Crystal; Space group; Method; Cell volume per atom [Å³/atom]
trigonal BaMg3P2O12S; P-3; r2SCAN+rVV10; 11.7